Si: silicon with 2 O added, structure da7212 by PBEsol -> energy from the start -0.11 eV
BN: monolayer hexagonal BN with 1 C, 1 O and 1 H added, and 1 B and 2 N removed, structure 36d8c9 by r²SCAN -> energy from the start -2.88 eV
SiO2: α-quartz with 1 C and 2 H added, in charge state +2, structure d03bcb by PBEsol -> energy from the start 0.19 eV
SiC: 4H-SiC with 1 N added, and 1 C and 1 Si removed, in charge state −1, structure b1f64d by PBEsol -> energy from the start -1.82 eV
Al2O3: α-Al2O3 with 1 Mg and 2 H added, and 1 Al removed, in charge state +1, structure c34080 by PBEsol -> energy from the start -0.23 eV
HfO2: the (−111) surface of monoclinic HfO2 with 2 F, 2 N, 1 O and 1 H added, structure cf2b8e by r²SCAN -> energy from the start -1.05 eV
In2O3: In2O3 with 4 F added and 1 O removed, in charge state −1, structure 29b94b by r²SCAN -> energy from the start -0.21 eV
GaN: GaN with 2 N and 2 H added, in charge state +2, structure 4cfadc by PBEsol -> energy from the start -3.27 eV
Ru: the Ru(0001) surface with 3 C and 1 O added, structure 7f8ed9 by r²SCAN -> energy from the start -0.48 eV
InAs: the InAs(110) surface with 1 O and 1 Si added, structure 7bc89f by PBEsol -> energy from the start -0.72 eV
AlN: AlN with 1 B, 1 Sc and 1 H added, and 2 Al removed, in charge state −1, structure fa8b6c by PBEsol -> energy from the start -2.13 eV
Cu: the Cu(111) surface with 1 Cu, 2 O and 1 S added, structure 043a04 by PBEsol -> energy from the start -0.44 eV
MoS2: monolayer MoS2 with 2 C and 2 H added, and 2 S removed, structure 659845 by r²SCAN -> energy from the start -0.45 eV
WSe2: monolayer WSe2 with 1 Au, 1 F and 2 W added, and 3 Se removed, structure dd4c5a by PBEsol -> energy from the start -0.12 eV
MgO: MgO with 2 B, 1 C and 2 O added, and 2 Mg removed, structure b90fb1 by PBEsol -> energy from the start -11.89 eV
monoclinic ZrO2 supercell with 2 extra C, 1 extra Y and 1 missing Zr (net charge −1, model 919958) by PBEsol -> energy from the start -3.54 eV
Ge: germanium with 3 O added, structure 6ded58 by PBEsol -> energy from the start -0.35 eV
TiN: the TiN(001) surface with 2 Cl and 1 H added, and 1 Ti removed, structure bf5c81 by PBEsol -> energy from the start -1.61 eV
WS2: monolayer WS2 with 3 W removed, structure ae8059 by PBEsol -> energy from the start 1.15 eV